compound & space group & method & bulk modulus [GPa] \\
\hline
CaMnBr$_{4}$Cl$_{2}$ & C2 & rVV10 & 18 \\
Pt$_{4}$Pd$_{6}$LiAu & I4/mmm & PBEsol & 200 \\
HfPdGa & P$\bar{6}$m2 & PBEsol & 151 \\
Ru3Al2Si & Cmmm & SevenNet-l3i5 (machine-learned potential) & 226 \\
FeTi & R$\bar{3}$m & PET-OMAD-S (machine-learned potential) & 186 \\
YIrH$_{6}$ & R$\bar{3}$m & PBEsol & 88 \\
KLiMgSe$_{2}$ & I$\bar{4}$m2 & PBEsol & 24 \\
W$_{2}$HfMoS$_{8}$ & P3m1 & rVV10 & 55 \\
MgScZr & P3m1 & HSE12 & 60 \\
CaMg$_{6}$La & P$\bar{6}$m2 & PBEsol & 33 \\
Ti2FeCoAl8 & I4/mmm & PET-OMat-S (machine-learned potential) & 118 \\
Pt3STeSe4 & P1 & rVV10 & 54 \\
Lu$_{2}$N & R$\bar{3}$m & r2SCAN+D3(BJ) & 101 \\
W$_{2}$V$_{2}$Ge$_{3}$Si$_{5}$ & P4mm & SevenNet-l3i5 (machine-learned potential) & 220 \\
PtAlO$_{2}$ & R$\bar{3}$m & HSE06 & 242 \\
SrGaScS$_{4}$ & P4/nbm & HSE06 & 34 \\